Calculated properties

Formula & Case & Functional & Remark & Segregation energy from substitutional solution in the CuAl$_2$ bulk (negative when the solute is bound) [eV] \\
\hline
Ag substituting for Al at the (101)[010] symmetric tilt grain boundary in θ-CuAl2 & substituting on the most open Al site, one solute atom per 0.92 nm² & r²SCAN & not checked against measurements; a lower structure of the clean boundary exists & -0.26 \\